Simulation summary

With TPSS, we obtain for PtAuBi₂ (R3̄m) an electronic density of states near the Fermi level (within about 0.4 eV) of 0.419 states/eV per atom.